* RbTaSiS$_{5}$ in P-1: hybrid DFT (HSE06) computed bandgap energy 1.57 eV
* NpP$_{2}$S$_{6}$ in P4$_{2}$/m: hybrid DFT (HSE06) computed bandgap energy 1.81 eV
* Li2PdH5 in Cmcm: hybrid DFT (HSE06) computed bandgap energy 0.00 eV
* Fr2NaPuI6 in Fm-3m: hybrid DFT (HSE06) computed bandgap energy 3.00 eV